Simulation summary

Task: estimate the r2SCAN+rVV10 result for the band of the antisymmetric C-H stretch of CH3 bonded to Si (2 modes per cell) at the reacting site after the step O-H* + SiMe2(NMe2)2 → O-SiMe(NMe2)2* + CH4 on α-cristobalite SiO2(101) surface with 4.9 single silanol groups per nm² (1.6 nm² surface cell) (remark: such values missed their lab check in r2SCAN+rVV10; the product may have lower forms).
Answer: harmonic wavenumber (intensity-weighted mean) 3097 cm-1, anharmonic wavenumber (Morse estimate) 2971 cm-1 and harmonic wavenumber with D in place of H 2291 cm-1

Q: What does transition-state theory on r2SCAN+rVV10 give for tricarbonyl(trimethylenemethane)ruthenium adsorbed on amorphous InGaZnO4 with 6.9 OH/nm² (in-plane cell area 1.16 nm², pressure of the gas 10 Pa) (remark: not checked against measurements; one patch of a glass that a learned potential made; the slab has a lower form)?
A: The log10 of the equilibrium fractional coverage by the intact molecule, ignoring reactions (250 °C) is -6.1.